DFT results

Within MACE-MPA-0 (machine-learned potential), Zr3Nb2O10 (C2/m) (-2.4% uniaxial strain along [100]) is found to have an energy difference ΔE with respect to the unstrained lattice of 2.747 meV atom⁻¹ and a uniaxial stress (tension positive) of -3.271 GPa.